{"compound": "RbKNaTiOF5", "space_group": "#44", "method": "WC", "remark": "doubtful: it includes the strain energy of another functional's geometry", "excess enthalpy over a mechanical mixture of I4mm K2NaTiOF5 and I4mm Rb2NaTiOF5 [meV atom⁻¹]": 1.060}